Calculated properties

EAM (force field) run on monoclinic intermetallic Mg8Ni5PdCu2 (space group #10) (remark: doubtful: this method may have relaxed the cell to another structure than the given one) finished: ΔH_mix relative to Mg4Pd3Cu (R-3m) and Mg4Ni3Cu (R-3m) = 0.598 meV atom⁻¹